| formula | symmetry | system | theory | work function Φ [eV] |
|---|---|---|---|---|
| Ru3LaSi2(10-10) slab | No. 191 | outermost layer Si, subsurface 2 Ru | r2SCAN | 4.87 |